DFT results

crystal & space group & theory & hole Fermi surface complexity factor (HSE06) & smallest eigenvalue of the HSE06 hole effective mass tensor [mₑ] & maximum effective mass of holes over all directions with the HSE06 hybrid functional [mₑ] & HSE06 minimum direct VB1–VB2 splitting near the VBM [eV] & assured p-type complexity factor at the HSE06 level & assured hole density-of-states effective mass (HSE06) [mₑ] \\
\hline
rock-salt CaTe & Fm$\bar{3}$m, cubic & hybrid DFT (HSE06) & 1.7 & 0.47 & 0.47 & 0.00 & 1.7 & 0.67 \\
Al$_4$Cu$_3$AgSe$_8$ & P1, triclinic & hybrid DFT (HSE06) & 0.9 & 0.62 & 1.16 & 0.09 & 0.9 & 0.79 \\
Ga$_4$GeSb$_2$Te & I$\bar{4}$2m, tetragonal & hybrid DFT (HSE06) & 1.0 & 0.27 & 0.31 & 0.05 & 1.0 & 0.28 \\
CuGe$_{12}$Si$_{16}$P$_3$ & P1, triclinic & hybrid DFT (HSE06) & 2.9 & 0.17 & 3.66 & 0.05 & 2.9 & 0.75 \\
alpha-CdP$_2$ & - & hybrid DFT (HSE06) & 2.2 & 0.49 & 1.32 & 0.08 & 2.2 & 1.04 \\
CuAlTe2 & I-42d & hybrid DFT (HSE06) & 1.1 & 0.43 & 0.53 & 0.01 & 1.1 & 0.52 \\
ZnBa$_2$Sb$_2$ & Ibam, orthorhombic & hybrid DFT (HSE06) & 1.6 & 0.37 & 0.59 & 0.02 & 1.6 & 0.65 \\
chalcopyrite AlAgTe$_2$ & - & hybrid DFT (HSE06) & 0.9 & 0.39 & 0.66 & 0.09 & 0.9 & 0.51 \\
SnMgTl$_2$Se$_4$ & I$\bar{4}$2m, tetragonal & hybrid DFT (HSE06) & 1.7 & 0.32 & 2.64 & 0.95 & 1.7 & 0.66 \\
SnB$_4$O$_7$ & Pmn2$_1$, orthorhombic & hybrid DFT (HSE06) & 0.9 & 1.51 & 1.90 & 0.19 & 0.9 & 1.66 \\
Cu2ZnSiS4 & Pc & hybrid DFT (HSE06) & 1.3 & 1.28 & 2.13 & 0.03 & 1.0 & 1.22 \\
zinc-blende GeSi & F$\bar{4}$3m, cubic & hybrid DFT (HSE06) & 2.2 & 0.31 & 0.31 & 0.00 & 2.2 & 0.52 \\